Calculated properties

We ran GGA-PBEsol on tetragonal HfZrGe2O8 in I-4, No. 82 and found that its volume is 10 Å³/atom.
When the hexagonal Pt2Si3 (11-20) surface in P6_3/mmc, No. 194 (7.9 Å thick film) is calculated with PET-OMat-S (machine-learned potential), the surface energy is 1.1 J/m2.
When tetragonal KNa5Au2O2 in I4/mmm, No. 139 is calculated with GGA-PBEsol, the bulk modulus is 32 GPa.
When the Ge_Al defect in tetragonal TiCuAl4 in I4/mmm, No. 139 (dopant: Ge, 25%) is calculated with GGA-PBEsol (remark: doubtful), the density of states within about 0.4 eV of the Fermi level is 0.426 states/eV per atom.